* hydrogen-passivated germanium (110) surface, neutral S atom on Ge's site, 1.36 nm² cell: r2SCAN+rVV10 (remark: includes a rearrangement of the surface) mean length of the S atom's bonds to the host (in the top atomic layer) 2.42 Å, mean length of the S atom's bonds to the host (in the second atomic layer) 2.41 Å, mean length of the S atom's bonds to the host (in the third atomic layer) 2.38 Å
* Al(CH3)3 adsorbed on Ru(0001) precovered with 5.9 Cl per nm², 1.02 nm² cell: rev-vdW-DF2 (remark: this method missed its lab check on clean surfaces) adsorption energy (negative if bound) -1.22 eV
* amorphous In-Ga-Zn oxide (In:Ga:Zn = 1:1:4), O atom (bonded to 1 Ga and 3 Zn; 3.00 Å from the defect) at interstitial H (charge -1; as a hydroxyl; nearest metals Zn at 2.3 Å, Zn at 2.5 Å, Zn at 2.5 Å, Zn at 2.6 Å and Zn at 2.9 Å): LAK on r2SCAN geometries (remark: such values missed their lab check; a learned potential made the glass; metals trap two of the electrons, and in HSE06 such forms are almost never as stable as charge +1; includes a lasting rearrangement of the glass) quadrupole coupling C_Q of ¹⁷O 2.76 MHz
* stack of α-In2Se3-type Ga2Se3 (fourfold side up), α-In2Se3-type Ga2Se3 (fourfold side up) and α-In2Se3-type Ga2Se3 (fourfold side down) (bottom to top) in AcBbA BaCcB CaAbC stacking, sites lettered from the bottom, anions in capitals: rev-vdW-DF2 (remark: not checked against measurements; rough, as the gap is nearly or fully closed; sensitive to the choice of valence shells) interlayer binding energy (per interface) 16.20 meV/Å²
* amorphous ternary oxide containing gallium and zinc in a mole ratio of 2 to 1, Ga atom (bonded to 4 O; 3.85 Å from the defect) at an O vacancy holding one H (charge -1; as H on metal; the missing O was bonded to 2 Ga and 1 Zn; nearest metals Ga at 1.6 Å, Zn at 1.8 Å, Ga at 3.1 Å, Zn at 3.4 Å and Ga at 3.5 Å): DFT-r2SCAN (remark: not checked against measurements; a learned potential made the glass; metals trap two of the electrons; without the cell's charged background, about 0.2 eV higher per unit of positive charge; with the core hole its sign may differ) initial-state Ga 1s binding-energy shift (relative to its element's mean in the defect-free film) -0.05 eV, initial-state Ga 1s binding-energy shift (relative to the same atom without the defect) -0.11 eV
* α-cristobalite SiO2(101) surface with 4.9 single silanol groups per nm², band of the umbrella of CH3 bonded to Mo (one mode per cell) at the reacting site after the step O-MoCl4* + AlMe3 → O-MoMeCl3* + AlMe2Cl (earlier: MoCl5 binds at O-H and loses Cl as HCl), 1.6 nm² cell: r2SCAN+rVV10 (remark: not checked against measurements; the product may have lower forms) infrared intensity (per cell, field normal to the surface) 5.9 km/mol
* bare Ir(111), ordered monolayer of the phosphonic acid C18H39O3P (R-PO(OH)2 → RPO3* + H2, R = octadecyl), 4.49 molecules per nm², 2 per cell: r2SCAN+rVV10 on rev-vdW-DF2 geometries (remark: this kind of calculation missed its lab check; such changes were mostly too negative) change in work function on coating -1.71 eV
* TiSi2 (titanium disilicide) [No. 63], solute Pt atoms, rich limits set by the pure elements or spontaneous vacancies, ignoring other compounds: DFT-r2SCAN (remark: this method missed its lab check) equilibrium activation energy of diffusion by Ti vacancies, from its most stable site (Ti-rich) 10.66 eV, equilibrium activation energy of diffusion by Si vacancies, from its most stable site (Ti-rich) 1.59 eV, equilibrium activation energy of diffusion by Ti vacancies, from its most stable site (Si-rich) 7.14 eV, equilibrium activation energy of diffusion by Si vacancies, from its most stable site (Si-rich) 2.30 eV
* gaseous Nb((CH3)3CN)(N(CH3)2)2(CH3O): ωB97X-D3(BJ) dipole moment 0.18 D
* a-Ga2O3, O atom (bonded to 3 Ga at 1.87 to 1.91 Å), defect-free, quenched sample 8: DFT-r2SCAN (remark: such values missed their lab check; a learned potential made the glass) quadrupole coupling C_Q of ¹⁷O 6.15 MHz, field-gradient asymmetry η 0.35
* the reaction Ni(acac)2* → Ni(CH3C(O)CHC(CH2)O)(acac)* + H* on Ni/Si-terminated NiSi(111) precovered with 5.2 Cl per nm², 1.54 nm² cell, acac: acetylacetonate: RPBE//rev-vdW-DF2 (remark: the layer rearranges into a higher form than its reference, and a lower one may exist; the search may have missed a lower arrangement of the layer; the reactant is unbound in this method, so this means little) activation barrier from the adsorbed reactant 1.44 eV
* amorphous ternary oxide containing indium and zinc in a mole ratio of 2 to 1, O atom (bonded to 2 In and 1 Zn; 2.69 Å from the defect) at an O vacancy with one H 2.5 Å away (charge -1; as H on metal; the missing O was bonded to 4 In; the metals nearest to the vacant site are In at 1.6 Å, In at 1.9 Å, In at 2.4 Å, In at 2.6 Å and Zn at 3.6 Å): DFT-r2SCAN (remark: such values missed their lab check; a learned potential made the glass; it may ionize in a larger cell; metals trap two of the electrons, and in HSE06 such forms are almost never as stable as charge +1) quadrupole coupling C_Q of ¹⁷O 4.65 MHz, field-gradient asymmetry η 0.31
* C substituting for Si at the coincidence interface of B20 CoSi(001) with bcc Ta(110), one solute atom per 1.15 nm², matched at 6:15 surface cells, rotated by 1°, Ta strained by 2.7% and -3.2%: DFT-r2SCAN (remark: this method missed its lab check; an idealized interface, with no sites tried inside the Ta; r2SCAN probably overstates its magnetism; a lower structure may exist; a lower, rearranged form isn't counted; may not be fully relaxed; the host has moments that may be an artifact; the interface was relaxed in a higher electronic state; the conductor would break within itself first) Rice-Wang change in the work of separation per solute atom (negative if embrittling) (solute on the Ta fracture surface) -0.36 eV, change in the work of separation per area (solute on the Ta fracture surface) -0.05 J/m²
* gaseous Ge(MeCp)2, name: bis(methylcyclopentadienyl)germanium: binary-encounter-Bethe (BEB) theory on Hartree-Fock orbitals with an ωB97M-V threshold (remark: this method missed its lab check) peak total electron-impact ionization cross section 31.0 Å²
* NiAl (nickel monoaluminide) [No. 221], solute Cr atoms, rich limits set by the pure elements or spontaneous vacancies, ignoring other compounds: RPBE on r2SCAN geometries (remark: the same calculation in r2SCAN missed its lab check) equilibrium activation energy of diffusion by Al vacancies, from its most stable site (Ni-rich) 2.78 eV, equilibrium activation energy of diffusion by Al vacancies, from its most stable site (Al-rich) 4.64 eV
* oxygen vacancy near the interface of silicon (001) with HfSiO4, 0.4 Å into the amorphous HfSiO4 from interface 1, the upper (001) face of Si against HfSiO4, total charge +2, reaction: H in the O vacancy + H on a nearby anion → the vacancy + H2: HSE06 + transition-state theory with a kT/h prefactor (remark: one path at one site in one model; the reactants have a lower arrangement; not checked against measurements) log10 of the zero-point-corrected forward rate per second (at 125 °C) 2.3, log10 of the zero-point-corrected forward rate per second (at 400 °C) 6.9
* O adsorbed on clean Ta(110), coverage 26.1 nm⁻², 0.92 nm² cell: r2SCAN+rVV10 (remark: a rebuilt layer, which a real surface needn't reach; from a provisional projection) mean ICOHP of the intact back bonds to Ta before the modification (surface Ta bonded to 3 O of the added atoms) -2.14 eV, mean ICOHP of the intact back bonds to Ta after the modification (surface Ta bonded to 3 O of the added atoms) -1.70 eV
* aqueous cleavage of the Si-H bond of Si(OSiH3)(SiH3)2-H (a cluster model of silicon's native oxide) by acid hydrolysis with H3O⁺, 3 further explicit waters, etchant at 1 mol/L, direct path with no adduct: ωB97M-V/C-PCM//B3LYP-D4 (remark: this method missed its lab check; the change with temperature is unreliable; a structure keeps a stray imaginary mode; probably too high, as the hydronium must stay beside the bond) log10 of the Eyring rate per bond in s⁻¹ (80 °C, 1 mol/L of etchant) -8.5, log10 of the Eyring rate per bond in s⁻¹ (160 °C, 1 mol/L of etchant) -6.4
* HfZrO4 [Cmmm], Rh on Hf's site: r2SCAN with HSE06 band edges (remark: less sure for a partly filled d or f shell; an unsure finite-size correction; the host's gap may be too narrow) transition level above valence band (-3/-5) 4.68 eV, transition level below conduction band (-3/-5) 0.62 eV
* Ru2Al3 [No. 139], vacancy-assisted zinc migration, on Ru's site, paired with a vacancy of Ru: RPBE on r2SCAN geometries (remark: not checked against measurements) solute-vacancy binding energy (positive if they attract) 0.36 eV
* w-aluminium nitride, nitrogen–boron defect pair (N_i–B_Al), charge +3, Cs symmetry, local vibrational mode: the 3rd highest of 5, shared by the defect's N and B: PBEsol at r2SCAN's lattice (remark: the structure may be metastable in r2SCAN) harmonic wavenumber 1205 cm-1
* hydrolysis of the Si–N bond in the silicon nitride cluster model Si(NH2)3-NH2 by water in aqueous solution, 4 further explicit waters, in pure water, associative path: ωB97M-V/SMD//B3LYP-D4 (remark: this method missed its lab check) electronic energy of the reactant complex relative to the separated reactants -46.2 kJ/mol, electronic energy of the first transition state relative to the separated reactants (Si-O forms) 17.6 kJ/mol, electronic energy of the first intermediate relative to the separated reactants (adduct) -79.3 kJ/mol, electronic energy of the second intermediate relative to the separated reactants (adduct) -76.6 kJ/mol, electronic energy of the second transition state relative to the separated reactants (Si-N breaks) -67.0 kJ/mol, electronic energy of the product complex relative to the separated reactants -127.0 kJ/mol
* OH adsorbed on Si(100)-(2×1), with one Br on each dimer atom, coverage 0.85 per nm², intact: HSE06-D3//r2SCAN+rVV10 (remark: not checked against measurements; a bond of the surface opens) adsorption energy (negative if bound) -2.50 eV
* CuAu-ordered Ga0.5Al0.5As, rhenium on the gallium site (Re_Ga), an ordered alloy: DFT-HSE06 distance from the Re atom to its nearest neighbour, As (charge +2) 2.40 Å, displacement of the Re atom from the lattice site (charge +2) 0.04 Å, distance from the Re atom to its nearest neighbour, As (charge +1) 2.40 Å, displacement of the Re atom from the lattice site (charge +1) 0.02 Å, distance from the Re atom to its nearest neighbour, As (charge 0) 2.40 Å, displacement of the Re atom from the lattice site (charge 0) 0.01 Å